Simulation summary

Lu₂Co₃Si₅ (lutetium cobalt silicide) (C2/c, No. 15)
functional: r2SCAN
K0: 156 GPa

La₆Al₂SiSe₁₄ (P3, No. 143)
functional: r²SCAN+rVV10
ratio of bulk to shear moduli (K/G): 2.01
longitudinal wave speed cL: 4.08 km s⁻¹
sound velocity vT (shear mode): 2.23 km s⁻¹
mean sound velocity vm: 2.49 km s⁻¹
characteristic Debye temperature Θ: 250 K
glass limit of κ_lat: 0.54 W/(m K)

La2Sn3 (P-1)
functional: r2SCAN
formation energy: -0.84 eV/atom

SrZn2Al2 (I4/mmm)
functional: r2SCAN
EFG Vzz (Sr): 2.51 ×10²¹ V/m²
quadrupole asymmetry parameter for strontium: 0.00
Sr quadrupolar coupling magnitude: 18.5 MHz
highest NQR transition frequency for Sr: 3.08 MHz
EFG Vzz (Zn): -1.16 ×10²¹ V/m²
quadrupole asymmetry parameter for zinc: 0.00

Ca₂CoSi₂O₇ (P4̄2₁m, No. 113)
functional: r²SCAN+U
per-atom electron population of the occupied Co(3d) states: 7.2
cobalt 3d band centre (filled states only, valence band top at zero): -2.27 eV
per-atom electron population of the occupied Si(3p) states: 0.9
silicon 3p band centre (filled states only, valence band top at zero): -5.06 eV
per-atom electron population of the occupied O(2p) states: 5.2
oxygen 2p band centre (filled states only, valence band top at zero): -3.56 eV

RbLa₃F₁₀ (rubidium lanthanum fluoride) (Fm3̄m, No. 225)
functional: r2SCAN
energy separation ΔE to the next valence band: 0.00 eV

ZnIn₂VO₆ (zinc indium vanadium oxide) (P1, No. 1)
functional: HSE06
calculated band-gap energy: 2.82 eV

C₂₈H₂₆N₂O₄Ti (C2, No. 5)
functional: r²SCAN+rVV10
per-atom electron population of the occupied C(2p) states: 2.8
carbon 2p band centre (filled states only, valence band top at zero): -5.01 eV
per-atom electron population of the occupied O(2p) states: 4.4
oxygen 2p band centre (filled states only, valence band top at zero): -4.80 eV

Ca₂LaAlO (calcium lanthanum aluminum oxide) (P4/mmm, No. 123)
functional: r2SCAN
absorption cross section per unit volume of a small sphere in water from 400 to 700 nm: 21 μm²/μm³
absorption cross section per unit volume of a small sphere in water from 700 to 1350 nm: 5.9 μm²/μm³

Ti5Nb5Si6 (Amm2)
functional: r2SCAN
Ti 3d partial density of states at the Fermi level per eV per Ti atom: 0.98
Nb 4d partial density of states at the Fermi level per eV per Nb atom: 1.00
Si 3p partial density of states at the Fermi level per eV per Si atom: 0.091

ordered Cu₂In₀.₅Al₀.₅ (F4̄3m, No. 216)
functional: r2SCAN
DOS at the Fermi level: 0.22 per eV per atom

intermetallic Ba₂MgAu (R3m, No. 160)
functional: r²SCAN+rVV10
logarithmic derivative of the magnetic moment with respect to volume: -0.43
bulk modulus −V(∂P/∂V): 14.6 GPa

intermetallic Ca₃RhAg₂ (Cmmm, No. 65)
functional: r2SCAN
average QTAIM atomic volume of Ca: 14.2 Å3
average QTAIM atomic volume of Rh: 32.2 Å3
average QTAIM atomic volume of Ag: 31.9 Å3

C₈H₇CuO₂S (Pc, No. 7)
functional: r²SCAN+rVV10 shifted to the HSE06 gap
calculated E_onset − Eg: 0.39 eV
direct absorption edge (α = 10 μm⁻¹): 3.77 eV
absorption coefficient at 589 nm from direct transitions: 0.00 per μm
theoretical maximum power conversion efficiency of a 0.5 μm thick solar cell from direct absorption: 9.5 %

intermetallic HfTi₅Fe₆ (Cmmm, No. 65)
functional: r2SCAN
K0: 200 GPa

intermetallic Y₂Pd₃ZnAl₄ (P4̄m2, No. 115)
functional: r2SCAN
mean net atomic charge of Y from Bader analysis: 1.75 e
mean net atomic charge of Pd from Bader analysis: -2.65 e
mean net atomic charge of Zn from Bader analysis: -0.91 e
mean net atomic charge of Al from Bader analysis: 1.35 e

Y₆AsO₁₂ (R3̄, No. 148)
functional: r2SCAN
atomic volume: 13.1 Å³ per atom

Np₂Se₅ (neptunium selenide) (P4₂/nmc, No. 137)
functional: r2SCAN
mean net atomic charge of Np from Bader analysis: 1.85 e
mean net atomic charge of Se from Bader analysis: -0.74 e

K₂RhOs₃O₁₂ (potassium rhodium osmium oxide) (R3̄m, No. 166)
functional: r2SCAN
Os–O nearest-neighbor distance: 1.83 angstrom
Rh–O nearest-neighbor distance: 1.98 angstrom
K–O nearest-neighbor distance: 3.05 angstrom

C₁₇H₁₅BrO (P1̄, No. 2)
functional: r²SCAN+rVV10
atomic volume: 9.7 Å³ per atom

YCuOSe (P4/nmm, No. 129)
functional: r2SCAN
average QTAIM atomic volume of Y: 13.5 Å3
average QTAIM atomic volume of Cu: 13.2 Å3
average QTAIM atomic volume of O: 12.6 Å3
average QTAIM atomic volume of Se: 26.2 Å3

intermetallic Zr₅CoPt₂ (Pbam, No. 55)
functional: r2SCAN
atomic volume: 19.8 Å³ per atom

intermetallic Zr₂Ti₅NbCo₂ (P4/mbm, No. 127)
functional: r2SCAN
EFG Vzz (Zr): 7.96 ×10²¹ V/m²
quadrupole asymmetry parameter for zirconium: 0.30
Zr quadrupolar coupling magnitude: 33.9 MHz
highest NQR transition frequency for Zr: 9.98 MHz
EFG Vzz (Nb): -8.25 ×10²¹ V/m²
quadrupole asymmetry parameter for niobium: 0.00

intermetallic Ca₃Mg₅Ag (P6̄2m, No. 189)
functional: r2SCAN
stiffness coefficient c11: 46.6 GPa
stiffness coefficient c12: 20.3 GPa
stiffness coefficient c13: 29.4 GPa
stiffness coefficient c33: 35.7 GPa
stiffness coefficient c44: 25.9 GPa